radium thorium nitride RaThN$_{2}$ in No. 194 by DFT (r2SCAN) => energy above hull 0.0 meV/atom, cohesive energy 5.53 eV/atom, density 9.86 g/cm³, formation energy with spin-orbit coupling -1.290 eV/atom
AgAsCl$_{6}$Rb$_{2}$ in No. 225 by r2SCAN+rVV10 => mean Bader basin volume (Rb) 28.9 Å³, mean Bader basin volume (Ag) 17.5 Å³, mean Bader basin volume (As) 13.8 Å³, mean Bader basin volume (Cl) 29.9 Å³